Calculated properties

Task: estimate the DFT-r2SCAN result for Sc11Pt4Al9 (Cmmm, No. 65).
Answer: bandwidth of hyperbolic dispersion 0.00 eV and avg. Im ε_inter for λ from 800 to 2500 nm 33